Calculated properties

[HSE] AsP3 (space group Pm, monoclinic): calculated band-gap energy = 0.40 eV